compound; system; method; remark; Gibbs energy of reaction at 700 K and 1 bar [kJ/mol]
gas-phase reaction Ag(hfac)(CNMe) → Ag(hfac) + CNMe; CNMe: methyl isocyanide, hfac: hexafluoroacetylacetonato; ωB97M-V//PBE0-D3(BJ); not checked against measurements; 31
gas-phase reaction Cu(C5Me5) → Cu + C5Me5; -; ωB97M-V//PBE0-D3(BJ); "not checked against measurements; unsure, as CCSD(T) disagrees"; 94
the gas-phase reaction Cu(nacnac)(CNMe) → Cu(nacnac) + CNMe; CNMe: methyl isocyanide, nacnac: N,N'-dimethyl-2,4-pentanediiminato; ωB97M-V//PBE0-D3(BJ); this method missed its lab check; 26